DFT results

| compound | symmetry | functional | result |
|---|---|---|---|
| Er2TiTa2Si4 | Pnma | r2SCAN meta-GGA | density 9.02 g/cc; energy relative to competing phases 19 meV/atom; density of states at the Fermi level 0.51 per eV per atom |
| Sr3WO6 | R-3 | r2SCAN meta-GGA | density 5.63 g/cc; energy relative to competing phases 22 meV/atom; atomisation energy per atom 6.01 eV per atom |
| Ba7Fe3GeKS16 | Pm | r²SCAN+rVV10 | density 4.03 g/cc; energy relative to competing phases 56 meV/atom; atomisation energy per atom 4.56 eV per atom; density of states at the Fermi level 0.09 per eV per atom |
| Pb7GdTh7CmCl48 | P3 | r²SCAN+rVV10 | density 4.36 g/cc; energy relative to competing phases 84 meV/atom; atomisation energy per atom 4.29 eV per atom |
| As4Ga2MgSi | I-42m | r²SCAN+rVV10 | density 4.46 g/cc; energy relative to competing phases 15 meV/atom; atomisation energy per atom 3.53 eV per atom |
| Zr2Ir3AlGe | R3m | DFT (PBEsol) | density 12.02 g/cc; energy relative to competing phases 57 meV/atom |
| PbHg26Cd6Se32 | P-43m | r²SCAN+rVV10 | density 7.54 g/cc; energy relative to competing phases 71 meV/atom; atomisation energy per atom 2.08 eV per atom; density of states at the Fermi level 0.05 per eV per atom |
| Sn2SeS | Pmc21 | optB86b-vdW | density 5.60 g/cc; energy relative to competing phases 6 meV/atom |